DFT results

1. Ir(111), with a quarter layer of O in fcc hollows (2×2), surface Ir atom (bonded to 9 Ir, and to F of the adsorbate; 1.2 Å below the adsorbate-free surface's top heavy atom) beside intact adsorbed ClF3, coverage 0.98 per nm²: r2SCAN on r2SCAN+rVV10 geometries (remark: partly dissociated, with a bond stretched by over 18%; at best metastable, as a reacted form is lower) Bader charge of Ir (ground state) 0.22 e, Bader charge of Ir (with the core hole, counting its charge) 0.05 e